First-principles data

SevenNet-l3i5 (machine-learned potential) gives Ir2NiSi6 in P-3m1, trigonal a volume per atom of 15.0 Å³ per atom.